formula & symmetry & functional & frequency of the strongest IR mode [cm-1] & absolute infrared intensity of the most intense band [km/mol] & summed IR intensity ΣI_IR [km/mol] & max. polar LO freq. [cm-1] \\
\hline
LiVP2O7 & No. 4 & r2SCAN+U and HSE06 & 1080 & 1313 & 9735 & 1256 \\
NaNd2OsO6 & No. 14 & r2SCAN and HSE06 & 554 & 1122 & 8395 & 689 \\